First-principles data

## C₆H₁₈N₈O₆S₂ (space group P1̄, #2), under biaxial strain of -3.6% in the (001) plane
r²SCAN+D3(BJ) results
electron effective mass: 2.31 m_e

## YSc₂Al₂N₅ (space group C2/m, #12), (001)-plane biaxial strain: +1%, cell clamped out of plane
DFT-PBEsol results
electron effective mass: 0.37 m_e

## Cs2TlCl5 (space group I4mm), +0.75% uniaxial strain along [110]
HLE16 results
electron effective mass: 1.34 m_e

## LiMgAsO4 (space group I-4)
DFT-PBEsol results
electron effective mass: 0.50 m_e

## In4GaP5 (space group I-4)
AM05 results
electron effective mass: 0.06 m_e

## Ag₂UF₈ (space group I4/mmm, #139)
DFT-PBEsol results
electron effective mass: 3.55 m_e

## SiCl₂F₃I (space group Cmce, #64), pressure: 1 GPa
N12 results
electron effective mass: 1.70 m_e

## KBiHf₂O₆ (space group Amm2, #38)
DFT (r2SCAN) results
electron effective mass: 1.14 m_e

## Li₈SnGeO₈ (space group Amm2, #38)
DFT (LDA) results
electron effective mass: 0.59 m_e

## C₃H₁₂GaN (space group R3m, #160)
DFT (LDA) results
electron effective mass: 2.23 m_e

## Ca₃Ga₂O₆ (space group R3̄c, #167)
DFT-PBEsol results
electron effective mass: 0.47 m_e

## ZnTe (space group R3̄m, #166)
HSE12s results
remark: doubtful
electron effective mass: 0.20 m_e
expt.: ZnTe (cubic (Td), F-43m): electron mass 0.12 m_e (single crystal)

## MgPbP₂ (space group I4̄2d, #122), +0.8% axial strain in the [001] direction
GLLB-SC results
electron effective mass: 0.12 m_e

## Li₈TeSe₃O₁₆ (space group P2, #3)
DFT-PBEsol results
electron effective mass: 0.76 m_e

## BaSrNb₄O₁₂ (space group P2/m, #10), under biaxial strain of -2.4% in the (100) plane
DFT (r2SCAN) results
electron effective mass: 1.19 m_e

## MgCd2HgSe4 (space group P3m1)
TM results
electron effective mass: 0.08 m_e